Simulation summary

Calculations on Pd diffusion via vacancies in RuSi (space group Pm-3m, cubic) (on the Si sublattice, in a pair with one Si vacancy) with RPBE on r2SCAN geometries (remark: not checked against measurements; activation energies built on it missed their lab check) yield a 3D migration barrier of 2.76 eV and a highest saddle-point energy for solute jumps, relative to the most stable solute–vacancy pair of 2.76 eV.
Calculations on Ga migration by the interstitial mechanism in zinc-blende InP (space group F-43m) (path: the lowest for long-range travel, charge +1) with PBEsol yield a migration energy of 1.11 eV.
Calculations on As diffusing interstitially in zinc blende GaP (path: the lowest for long-range travel, charge +1) with r2SCAN (remark: not checked against measurements) yield a migration energy of 0.87 eV.
With r2SCAN, we obtain for K diffusing interstitially in alpha-quartz GeO2 (path: the lowest for long-range travel along one line, charge +1) (remark: not checked against measurements) a migration energy of 0.17 eV, a migration volume ΔV_m = ∂E_m/∂P of 2.4 Å3, a biaxial strain sensitivity of the activation energy for migration, (001) plane, tension positive of -15 meV/%, a smallest signed change in migration barrier per unit tensile strain over all orientations, uniaxial stress along [100] of -79 meV/% and a maximum strain derivative of the migration barrier over orientations, uniaxial stress along [100] (tensile strain positive) of 32 meV/%.
Calculations on Au diffusion via vacancies in AlSc (space group Pm-3m, cubic) (on the Sc sublattice, in a pair with one Sc vacancy) with PBEsol on r2SCAN geometries (remark: not checked against measurements; the whole cell distorts, so it may depend on the cell's size; an upper bound; activation energies built on it missed their lab check) yield a 3D migration barrier of 1.28 eV and a highest saddle-point energy for solute jumps, relative to the most stable solute–vacancy pair of 0.84 eV.
With PBEsol, we obtain for V_Nb-mediated Ru_Nb diffusion in body-centered cubic Nb (path: the lowest for long-range travel) (remark: a loosely converged saddle; an unconfirmed saddle) a migration energy of 1.63 eV.
With r2SCAN, we obtain for Mo migration by the vacancy mechanism in RuAl (space group Pm-3m) (starting from Mo on Ru's site and a vacancy of Ru, whose lowest pair has Mo moved to Al's site) (remark: not checked against measurements; an upper bound; activation energies built on it missed their lab check) a 3D migration barrier of 2.65 eV and a highest saddle-point energy for solute jumps, relative to the most stable solute–vacancy pair of 2.00 eV.
Calculations on diffusion of the pair of substitutional Ta and a vacancy on Al sites along the Σ5 (310)[001] symmetric tilt grain boundary in L12 Al3Sc with r2SCAN (remark: not checked against measurements) yield an activation energy for migration along [001] of 2.13 eV, an activation energy for migration along [1-30] of 3.92 eV, a migration barrier along the easiest direction, referenced to bulk of 0.57 eV and a migration barrier in the easiest direction minus the bulk's, plus the segregation energy of -1.97 eV.
With PBEsol on r2SCAN geometries, we obtain for Rh diffusing interstitially in Si2Ta (space group P6222, hexagonal) (remark: not checked against measurements) an E_m along [100] of 1.86 eV, a 3D migration barrier of 2.24 eV and a solution energy at the highest saddle point, relative to bulk Rh of 4.15 eV.
Calculations on Ga migration by the vacancy mechanism in TiTaN2 (space group I41/amd) (an ordered alloy, on N's site, paired with a vacancy of N) with r2SCAN (remark: not checked against measurements; activation energies built on it missed their lab check) yield a migration energy in the (001) plane of 2.72 eV, an E_m (3D), upper bound of 2.83 eV and a highest saddle-point energy for solute jumps, relative to the most stable solute–vacancy pair of 2.39 eV.
Calculations on Si diffusion via vacancies in B2Nb (space group P6/mmm, hexagonal) (on the Nb sublattice, in a pair with one Nb vacancy) with optB86b-vdW on r2SCAN geometries (remark: not checked against measurements; a structure wasn't relaxed in its final electronic state; an upper bound; activation energies built on it missed their lab check) yield a migration energy in the (001) plane of 4.00 eV, an E_m (3D), upper bound of 6.66 eV and a highest saddle-point energy for solute jumps, relative to the most stable solute–vacancy pair of 0.27 eV.
With r2SCAN, we obtain for Ge diffusion via vacancies in CHf (space group Fm-3m, cubic) (on the C sublattice, in a pair with one C vacancy) (remark: not checked against measurements; activation energies built on it missed their lab check) a 3D migration barrier of 3.60 eV and a highest saddle-point energy for solute jumps, relative to the most stable solute–vacancy pair of 3.52 eV.
With RPBE on r2SCAN geometries, we obtain for Cr diffusing interstitially in IrO2 (space group P42/mnm, tetragonal) (remark: not checked against measurements) an E_m along [001] of 0.39 eV, a 3D migration barrier of 1.76 eV and a solution energy at the highest saddle point, relative to bulk Cr of 1.41 eV.
With r2SCAN, we obtain for Ti vacancy migration in Si2Ti (space group Cmcm, orthorhombic) (self-diffusion, lattice parameters a < c < b) (remark: not checked against measurements; an upper bound; activation energies built on it missed their lab check) a migration energy in the (010) plane of 5.55 eV and an E_m (3D), upper bound of 6.74 eV.
Calculations on Pt diffusion via vacancies in Hf (space group P63/mmc, hexagonal) (on the Hf sublattice, in a pair with one Hf vacancy) with optB86b-vdW on r2SCAN geometries (remark: not checked against measurements) yield a migration energy in the (001) plane of 0.81 eV, an E_m (3D), upper bound of 0.85 eV, a highest saddle-point energy for solute jumps, relative to the most stable solute–vacancy pair of 0.81 eV and a solute–vacancy binding energy (positive = attractive) of 0.09 eV.
Calculations on Zr diffusion via vacancies in HfN (space group Fm-3m, cubic) (on the Hf sublattice, in a pair with one Hf vacancy) with r2SCAN (remark: not checked against measurements; activation energies built on it missed their lab check) yield a 3D migration barrier of 4.74 eV and a highest saddle-point energy for solute jumps, relative to the most stable solute–vacancy pair of 4.74 eV.
With r2SCAN, we obtain for Li migration by the interstitial mechanism in Mo3Si (space group Pm-3n) (remark: not checked against measurements) a 3D migration barrier of 0.46 eV and a solution energy at the highest saddle point, relative to bulk Li of 5.68 eV.
Calculations on Pd diffusing interstitially in MoN (space group Pnma, orthorhombic) (axes b < c < a) with RPBE on r2SCAN geometries (remark: not checked against measurements; the perfect host can distort, which makes this less sure) yield an E_m along [010] of 2.29 eV, a 3D migration barrier of 2.56 eV, a solution energy at the highest saddle point, relative to bulk Pd of 9.58 eV, an E_int − E_min, with E_int for the true interstitial and E_min for the lowest-energy form, on a host site of 1.14 eV and an interstitial migration energy E_m along a path that never takes a substitutional site of 1.63 eV.
With RPBE on r2SCAN geometries, we obtain for In diffusing interstitially in CTa2 (space group P-3m1, trigonal) (remark: not checked against measurements) a migration energy in the (001) plane of 3.09 eV, an E_m (3D), upper bound of 3.73 eV, a solution energy at the highest saddle point, relative to bulk In of 11.88 eV, an E_int − E_min, with E_int for the true interstitial and E_min for the lowest-energy form, on a host site of 0.62 eV and an interstitial migration energy E_m along a path that never takes a substitutional site of 2.85 eV.
Calculations on K diffusing interstitially in NW (space group Pm-3m, cubic) with r2SCAN (remark: not checked against measurements) yield a 3D migration barrier of 3.44 eV and a solution energy at the highest saddle point, relative to bulk K of 9.89 eV.
With r2SCAN, we obtain for Be diffusing interstitially in sinoite (N2OSi2) (path: the lowest for long-range travel along one line, charge +2) (remark: not checked against measurements) a migration energy of 0.95 eV.
With PBEsol on r2SCAN geometries, we obtain for Pt migration by the interstitial mechanism in NbSi2 (space group P6222) (remark: not checked against measurements) an E_m along [100] of 1.52 eV, a 3D migration barrier of 1.95 eV and a solution energy at the highest saddle point, relative to bulk Pt of 3.93 eV.
With RPBE, we obtain for diffusion of the pair of substitutional Zr and a vacancy on Si sites in bulk C11b WSi2 (remark: not checked against measurements) an E_m of 1.65 eV.
With r2SCAN, we obtain for diffusion of the pair of substitutional Cl and a vacancy on Rh sites along the Σ3 (112)[1-10] symmetric tilt grain boundary in CsCl-type RhAl (remark: not checked against measurements) an activation energy for migration along [1-10] of 4.32 eV.
With r2SCAN, we obtain for Na diffusion via vacancies in NNb2 (space group P-31m, trigonal) (on the Nb sublattice, in a pair with one Nb vacancy) (remark: not checked against measurements; activation energies built on it missed their lab check) a migration energy in the (001) plane of 3.64 eV, an E_m (3D), upper bound of 3.96 eV and a highest saddle-point energy for solute jumps, relative to the most stable solute–vacancy pair of 1.47 eV.
Calculations on Nb diffusing interstitially in CTi (space group Fm-3m, cubic) with optB86b-vdW on r2SCAN geometries (remark: not checked against measurements) yield a 3D migration barrier of 2.73 eV, a solution energy at the highest saddle point, relative to bulk Nb of 10.66 eV, an E_int − E_min, with E_int for the true interstitial and E_min for the lowest-energy form, on a host site of 1.53 eV and an interstitial migration energy E_m along a path that never takes a substitutional site of 1.20 eV.
Calculations on Zn migration by the vacancy mechanism in zinc-blende AlAs (space group F-43m) (path: the lowest for long-range travel, on Al's site, paired with a vacancy of Al, charge -4) with PBEsol (remark: the pair may not be bound; not checked against measurements) yield a migration energy of 1.52 eV.
Calculations on diffusion of the interstitial H along the (112)[1-10] symmetric tilt grain boundary in C11b MoSi2 with RPBE (remark: not checked against measurements) yield an activation energy for migration along [1-10] of 0.69 eV, an activation energy for migration along [11-1] of 1.13 eV, a migration barrier along the easiest direction, referenced to bulk of 0.32 eV and a migration barrier in the easiest direction minus the bulk's, plus the segregation energy of -0.53 eV.
Calculations on substitutional Mg–V_Al pair diffusion along the Σ3 (112)[1-10] symmetric tilt grain boundary in CsCl-type IrAl with PBEsol (remark: not checked against measurements) yield an activation energy for migration along [1-10] of 2.48 eV, an activation energy for migration along [11-1] of 3.30 eV, a migration barrier along the easiest direction, referenced to bulk of -0.30 eV and a migration barrier in the easiest direction minus the bulk's, plus the segregation energy of -0.03 eV.
Calculations on In migration by the vacancy mechanism in IrSi (space group Pnma) (on Si's site, paired with a vacancy of Si, axes b < a < c) with PBEsol on r2SCAN geometries (remark: not checked against measurements; an upper bound; activation energies built on it missed their lab check) yield an E_m along [010] of 1.53 eV, an upper limit of the migration energy within the (001) plane of 2.61 eV, an E_m (3D), upper bound of 2.66 eV and a highest saddle-point energy for solute jumps, relative to the most stable solute–vacancy pair of 0.62 eV.
Calculations on Cu diffusion via vacancies in NiSi2 (space group Fm-3m, cubic) (on the Si sublattice, in a pair with one Si vacancy) with RPBE on r2SCAN geometries (remark: not checked against measurements; activation energies built on it missed their lab check) yield a 3D migration barrier of 1.27 eV and a highest saddle-point energy for solute jumps, relative to the most stable solute–vacancy pair of 1.27 eV.
With PBEsol on r2SCAN geometries, we obtain for Al vacancy migration in AlOs (space group Pm-3m, cubic) (diffusion of the material's own atoms) (remark: not checked against measurements; activation energies built on it missed their lab check) a 3D migration barrier of 3.78 eV.